DFT results

At the r2SCAN, with independent particles level, Y3InBi4 (Pm-3m) shows a 365 nm k value of the film of 2.30 and a Re(ñ) of the film at 365 nm of 2.45. According to r2SCAN, with independent particles, W3MoReC5 (No. 6) has a 365 nm k value of the film of 2.55 and a Re(ñ) of the film at 365 nm of 4.12. According to r2SCAN with the gap of HSE06, with independent particles, Y3Ta3OsIr4PtSb6 (No. 25) has a 365 nm k value of the film of 2.86 and a Re(ñ) of the film at 365 nm of 3.85. According to r2SCAN, with independent particles, LiNb2O4 (Pnnm) has a 365 nm k value of the film of 1.01 and a Re(ñ) of the film at 365 nm of 3.06. At the r2SCAN, with independent particles level, NaLi3Ag2BiSb (No. 115) shows a 365 nm k value of the film of 2.95 and a Re(ñ) of the film at 365 nm of 3.41. According to r2SCAN, with independent particles, TaNbMoSi6 (No. 10) has a 365 nm k value of the film of 2.61 and a Re(ñ) of the film at 365 nm of 4.08. At the r2SCAN+U with the gap of HSE06, with independent particles level, delafossite CuFeO2 shows a 365 nm k value of the film of 0.90 and a Re(ñ) of the film at 365 nm of 2.73. According to r2SCAN+rVV10 with the gap of HSE06, with independent particles, MnAlSi (No. 43) has a 365 nm k value of the film of 2.43 and a Re(ñ) of the film at 365 nm of 4.04. At the r2SCAN, with independent particles level, Sc2ZrRu3 (No. 65) shows a 365 nm k value of the film of 2.55 and a Re(ñ) of the film at 365 nm of 3.79. According to r2SCAN, with independent particles, IrCuAl3 (P3m1) has a 365 nm k value of the film of 2.31 and a Re(ñ) of the film at 365 nm of 2.78. At the r2SCAN, with independent particles level, HfRh3B (Pm-3m) shows a 365 nm k value of the film of 3.29 and a Re(ñ) of the film at 365 nm of 3.37. At the r2SCAN, with independent particles level, IrPtGa3 (No. 116) shows a 365 nm k value of the film of 2.52 and a Re(ñ) of the film at 365 nm of 3.47. According to r2SCAN with the gap of HSE06, with independent particles, ordered RuGe0.75Si0.25 (No. 146) has a 365 nm k value of the film of 2.88 and a Re(ñ) of the film at 365 nm of 3.24. According to r2SCAN with the gap of HSE06, with independent particles, Zr2NiOsSb2 (No. 115) has a 365 nm k value of the film of 2.95 and a Re(ñ) of the film at 365 nm of 3.96. At the r2SCAN with the gap of HSE06, with independent particles level, Hf3CoRh2Bi3 (I-4m2) shows a 365 nm k value of the film of 2.77 and a Re(ñ) of the film at 365 nm of 4.12. According to r2SCAN, with independent particles, TaNbNi4Zn2 (No. 123) has a 365 nm k value of the film of 3.06 and a Re(ñ) of the film at 365 nm of 3.51.